Calculated properties

With HSE06 hybrid DFT, we obtain for La4Zn3Ga (R-3m) a computed electronic band gap of 0.0 eV.
With MACE-MPA-0 (machine-learned potential), we obtain for Ag3O (P-31m) a ΔEf of -0.1 eV atom⁻¹.
Calculations on CaGa2Al2 (P4/nmm) with PET-OMat-S (machine-learned potential) (remark: without LO-TO splitting) yield a top zone-centre optical mode of 336 cm^-1.
Calculations on the neutral point defect V(O) (next to 4 Zn) in CdZn3SnO6 (R3m) (33-atom simulation cell) with r2SCAN+D3(BJ) yield a computed width of the largest electronic gap close to EF of 0.277 eV and a computed energy separation between the highest filled and lowest empty states of 0.000 eV.
Calculations on MgTiPdIn (P4mm) with N12 yield a DOS within ~0.4 eV of EF of 0.833 states/eV per atom.
Calculations on the (101) surface of Sc2Cu2Bi (P4/mbm) (8.4 Å film) with r2SCAN meta-GGA yield a mean distance to the closest neighbouring atom of 2.556 Å, a vertical distance between the film's topmost and bottommost nuclei of 7.362 Å and a closest atom–atom distance of 2.382 Å.
With PBEsol+SOC, we obtain for ordered CoTeCl0.5Br0.5 (Pmm2) (remark: doubtful) a DOS within ~0.2 eV of EF of 0.589 states/eV per atom.
With GGA-PBEsol, we obtain for Mn2Fe3Al3 (Immm) (remark: without LO-TO splitting) a top zone-centre optical mode of 433 cm^-1.
With r2SCAN-L, we obtain for a (100)-oriented slab of Mg2ScSn3 (film thickness ca. 9 Å, Miller indices {110} in the underlying tetragonal lattice, In substitution at the outermost Mg positions) a work function φ of 4.0 eV.
Calculations on VCr3 (Cmcm) with r2SCAN meta-GGA yield a length of lattice vector a of 5.721 Å, a unit-cell parameter b of 8.090 Å and a c-axis length of 4.050 Å.
With HSE06 hybrid DFT, we obtain for Sn substituting for Pt (site 3 of 4) in a sheet of Pt4S3Se5 (1 in 12) a computed width of the largest electronic gap close to EF of 2.125 eV and a computed energy separation between the highest filled and lowest empty states of 2.125 eV.
With PBEsol+DMFT, we obtain for Sn substituting for V in NiVO4 (Imma) (1 in 6) a largest persistent d-electron local moment in the paramagnet of 1.006 μ_B and a max. instantaneous d moment of 1.419 μ_B.
Calculations on the neutral point defect V(Ca) in CaCu2In (Pmma) (32-atom simulation cell) with r2SCAN meta-GGA yield an average outward breathing displacement of the defect's nearest neighbours of -0.100 Å and a max. displacement of host atoms of 0.283 Å.
With GGA-PBEsol, we obtain for Pd3Se4 (C2/m) (remark: without LO-TO splitting) a top zone-centre optical mode of 213 cm^-1.
Calculations on La5Lu3Si8O28 (P1) with SevenNet-0 (machine-learned potential) yield an incompressibility of 124 GPa.
With HSE06 hybrid DFT, we obtain for the (100) ordered Cd0.6Zn0.4Se0.2Te0.8 surface (I-4m2) (6.6 Å thick film) an ionization energy of 5.7 eV.